{"formula": "8H-ZnS", "case": "interstitial Zn", "xc": "r2SCAN with HSE06 band edges", "remark": "further charges may be stable", "(+2/+1) defect level above the top of the valence band [eV]": 2.28, "(+2/+1) defect level below the bottom of the conduction band [eV]": 1.11, "(+1/0) defect level above the top of the valence band [eV]": 2.38, "(+1/0) defect level below the bottom of the conduction band [eV]": 1.01}
{"formula": "tetragonal MgHgSn2P4", "sg": "I-4, tetragonal", "case": "Li-on-Mg substitution, in the growth environment that most promotes this defect", "xc": "r2SCAN+rVV10 with HSE06 band edges", "formation energy (E_F = E_g/2) [eV]": 0.51}